Calculations on gaseous MgCp(OtBu) (name: (tert-butoxo)(cyclopentadienyl)magnesium) with ωB97M-V//ωB97X-D3(BJ) (remark: the ion is at best metastable) yield a Mg 3s character of the added electron's orbital in the geometry-optimised anion of 62 %, a proportion of the added electron's orbital lying outside the occupied shells of the free atoms at the optimized anion geometry of 29 % and an rms radius of the anion orbital holding the extra electron after geometry relaxation of 2.7 angstrom.